Formula; Functional; Remark; Valence offset (film less substrate) [eV]; Conduction offset (film less substrate) [eV]
orthorhombic CsPbBr3(010)/Ba2ZnO3(001) heterointerface; r2SCAN+rVV10 with HSE06 band edges; -; 1.69; -1.11
F-43m HoAuSn(110) on F-43m ScPtSb(110); r2SCAN+rVV10 with HSE06 band edges; 4f levels left out; 0.0751; -0.662
CaWO4(101)/ZnO(10-10) heterointerface; r2SCAN+rVV10 with HSE06 band edges; -; -1.23; 1.83
t-HfO2(001)/SrO(100) heterointerface; r2SCAN+rVV10 with HSE06 band edges; -; -1.54; -0.0147
GaO2H(100)/RbNdSe2(10-14) heterointerface; r2SCAN+rVV10 with HSE06 band edges; 4f levels left out; -3.31; -0.292
Sr4P2O(001)/PbSe(100) heterointerface; r2SCAN+rVV10 with HSE06 band edges; -; -1.07; 0.528
Fm-3m GeTe(111) on P-3m1 CaZn2As2(0001); r2SCAN+rVV10 with HSE06 band edges; -; -0.194; -1.13
Si(111)/YF3(101) heterointerface; r2SCAN+rVV10 with HSE06 band edges; -; 7.14; -2.06
LaSF(001)/orthorhombic CsPbBr3(010) heterointerface; r2SCAN+rVV10 with HSE06 band edges; -; -1.14; -0.458
OsAs2(101)/Te2SO7(010) heterointerface; r2SCAN+rVV10 with HSE06 band edges; -; 3.99; 0.416
Pr2O2Se(0001)/GaAs(111)B heterointerface; r2SCAN+rVV10 with HSE06 band edges; 4f levels left out; -0.833; 0.863
SiS2(010)/KH(100) heterointerface; r2SCAN+rVV10 with HSE06 band edges; -; -2.27; -2.90
MgF2(110)/YF3(010) heterointerface; r2SCAN+rVV10 with HSE06 band edges; -; 0.118; -0.565
Ta3N5(001)/B6P(01-12) heterointerface; r2SCAN+rVV10 with HSE06 band edges; -; -0.816; -1.78
BaB2Se6(001)/Ge(110) heterointerface; r2SCAN+rVV10 with HSE06 band edges; -; -1.58; 0.344
cubic CdS(110)/Ba2ZnO3(001) heterointerface, coincidence cell 3; r2SCAN+rVV10 with HSE06 band edges; -; -0.106; -2.46
Cu3TaSe4(100)/BaSnO3(100) heterointerface; r2SCAN+rVV10 with HSE06 band edges; -; 1.26; 1.08
Cmc21 SrBi2Ta2O9(110) on P63/mmc Al5C3N(0001); r2SCAN+rVV10 with HSE06 band edges; -; -2.42; -0.985
Zn2SnO4(010) [spinel (110)]/GaSb(110) heterointerface; r2SCAN+rVV10 with HSE06 band edges; -; -2.92; -0.714
Fd-3m MgRh2O4(111) on P63/mmc ScAl3C3(0001); r2SCAN+rVV10 with HSE06 band edges; -; -2.24; 0.149
CdGeAs2(101)/PbSe(100) heterointerface; r2SCAN+rVV10 with HSE06 band edges; -; -0.172; -0.0291
Fm-3m ZrO2(111) on P-3m1 PtS2(0001); r2SCAN+rVV10 with HSE06 band edges; -; -1.45; 2.34
RbSmSe2(10-14)/Si(110) heterointerface; r2SCAN+rVV10 with HSE06 band edges; 4f levels left out; -1.62; -0.220
CuBr(110)/InP(110) heterointerface; r2SCAN+rVV10 with HSE06 band edges; -; -0.0475; 0.758